Simulation summary

At the HSE06 hybrid DFT level, triclinic C₁₀H₁₀N₄O₂S₂ (P1̄, No. 2) shows a computed minimum direct energy gap of 4.03 eV and a computed SOC-corrected band gap of 3.96 eV.
According to r2SCAN meta-GGA, monoclinic Au₅Cu₅Zn₂ (C2/m, No. 12) has an unscreened Drude ħω_p of 7.24 eV, a minimum unscreened ħω_p over polarizations of 6.67 eV, a plasmonic quality factor −ε1/ε2 at 633 nm of 2.2, a fraction of incident sunlight absorbed by an opaque specimen of 21 %, a daylight transmittance of a 10 nm film of 45 % and a hyperbolic bandwidth of 0.00 eV.
According to r²SCAN+U+rVV10, orthorhombic Ag₃Cl₈W (C222, No. 21) has a Bader volume averaged over Ag sites of 20.6 Å3, a Bader volume averaged over W sites of 11.8 Å3 and a Bader volume averaged over Cl sites of 28.5 Å3.
At the r2SCAN meta-GGA level, monoclinic AlCa₂GeP (P2₁/m, No. 11) shows a Bader volume averaged over Ca sites of 14.9 Å3, a Bader volume averaged over Al sites of 8.9 Å3, a Bader volume averaged over Ge sites of 40.6 Å3 and a Bader volume averaged over P sites of 39.5 Å3.
According to r²SCAN+rVV10, PaHBr2 (R3m) has a fraction of incident sunlight absorbed by an opaque specimen of 76 %, a daylight transmittance of a 10 nm film of 92 %, a hyperbolic bandwidth of 0.08 eV and an avg. Im ε_inter for λ from 800 to 2500 nm of 8.6.
At the r2SCAN meta-GGA level, orthorhombic CuFeGe₂Mn (Pmma, No. 51) shows a g(EF) of 0.45 per eV per atom.
At the r²SCAN shifted to the HSE06 gap level, trigonal In₂MoO₉Ra₃ (P3̄m1, No. 164) shows a long-wavelength limit of the optical refractive index n∞ of 2.18, an optical dielectric constant of 4.73, an index of refraction at 589 nm of 2.26, a birefringence in the long-wavelength limit of 0.006, a refractive-index anisotropy at 589 nm of 0.006 and an Abbe value of 18.
According to r²SCAN+rVV10, triclinic C₃₀H₃₆Cl₄Mn₂N₆ (P1̄, No. 2) has an electron band mass of 15.00 m_e.